formula & symmetry & system & theory & remark & result \\
\hline
polar orthorhombic (Pca21) ZrO2 with Gd on 6.25% of the cation sites and Ta on 6.25% of the cation sites & - & stress-free, one quasi-random Zr28Gd2Ta2O64 cell & r2SCAN+rVV10 & - & density 6.468 g/cm³; effective polar phonon frequency 299 cm-1 \\
the reaction SiI3OC(CH3)(CHC(CH3)(O))* → acac* + SiI3* on Si-terminated NiSi2(111) & - & acac: acetylacetonate & harmonic transition-state theory on optB88-vdW//rev-vdW-DF2 & the same calculation in rev-vdW-DF2 missed its lab check on barriers; only an estimate, as no saddle converged & log10 of the backward rate constant in s⁻¹ (300 °C, per site at unit coverages) 3.3; log10 of the reaction probability per collision from the gas (300 °C) 0.0 \\
Zr4Al3 & P6/mmm & 0.2 at.% excess Al & RPBE + transition-state theory with r2SCAN vibrations & the same calculation in r2SCAN missed its lab check on diffusion in compounds; leaves out a mechanism that could be faster; a lower path may exist & Arrhenius activation energy at 300 °C of the net-transport (not tracer) diffusivity of whole formula units (along c) 4.15 eV; log10 of the net-transport (not tracer) diffusivity of whole formula units in cm²/s at 100 °C (along c) -56.0; log10 of the net-transport (not tracer) diffusivity of whole formula units in cm²/s at 300 °C (along c) -36.4; log10 of the net-transport (not tracer) diffusivity of whole formula units in cm²/s at 400 °C (along c) -31.0 \\
RuO$_{3}$(OH)(a) → RuO$_{3}$(a) + OH(a) on the (110) face of CsCl-prototype RuSi terminated by both Ru and Si & - & - & harmonic transition-state theory on r2SCAN+rVV10//rev-vdW-DF2 & the same calculation in rev-vdW-DF2 missed its lab check on barriers; the surface itself rearranges; only an estimate, as no saddle converged; a reactant or product has no intact minimum & log10 of the forward rate constant in s⁻¹ (200 °C) 10.0; log10 of the forward rate constant in s⁻¹ (300 °C) 10.6; log10 of the forward rate constant in s⁻¹ (400 °C) 11.0 \\